Computed values

formula & symmetry & functional & formation energy [eV/atom] \\
\hline
tetragonal Li$_3$InP$_2$ & P4$_2$/nmc & hybrid DFT (HSE06) & -0.68 \\
hexagonal Ti$_2$NbCN$_2$ & P6$_3$mc & DFT (PBEsol) & -1.45 \\
rhombohedral CaNiO$_2$ & R$\bar{3}$m & r²SCAN+U & -2.21 \\
trigonal YIn$_5$O$_2$ & P$\bar{3}$m1 & DFT (r2SCAN) & -1.32 \\
rhombohedral Ba$_3$Sc$_4$O$_9$ & R$\bar{3}$ & DFT (r2SCAN) & -3.52 \\
orthorhombic Sr$_3$ScAs$_3$ & Cmce & DFT (r2SCAN) & -1.40 \\
LiLa2VO6 & P21/c & DFT (r2SCAN) & -3.21 \\
Rh3(AsO4)(PO4)2 & Cmcm & DFT (r2SCAN) & -1.50 \\